Simulation summary

Al2B2BaO7 (No. 8)
functional: r²SCAN
formation energy per atom: -3.03 eV atom⁻¹